Simulation summary

reaction Ru(Me-amd)2(CO)2(g) + 5 CH3CH2OH(g) → Ru(s) + 5 CH3CHO(g) + 2 CH2CO(g) + 2 N2(g) + 6 CH4(g), Me-amd: N,N'-dimethylacetamidinate
functional: CCSD(T) with measured sublimation enthalpies
reaction enthalpy at 298 K: 0.82 eV

conversion of one MoBr4(g) with 2 CH3CH2OH(g) to Mo(s), releasing 2 CH3CHO(g) and 4 HBr(g)
functional: ωB97M-V with measured sublimation enthalpies
remark: this method missed its lab check
reaction enthalpy at 298 K: 1.18 eV

reaction Ir(CH2CHCHCH2)Cp(g) + 1/4 N2H4(g) → Ir(s) + CpH(g) + CH2CHCHCH2(g) + 1/4 N2(g)
functional: ωB97M-V with measured sublimation enthalpies
remark: this method missed its lab check
reaction enthalpy at 298 K: -0.44 eV

reaction Rh(C2H4)2Cp(g) + 5/4 CH3CH2OH(g) → Rh(s) + 5/4 CH2CO(g) + 9/2 C2H4(g)
functional: ωB97M(2) with measured sublimation enthalpies
remark: the same calculation in ωB97M-V missed its lab check
reaction enthalpy at 298 K: 2.90 eV

heterogeneous reaction MoCl4(gas) + 3 SiH3N(CH3)2(gas) → MoSi2(solid) + SiCl4(gas) + 3 CH3NCH2(gas) + 6 H2(gas)
functional: ωB97M(2) with measured sublimation enthalpies and rev-vdW-DF2's formation energy of the solid
remark: the same calculation in ωB97M-V missed its lab check
reaction enthalpy at 298 K: -1.04 eV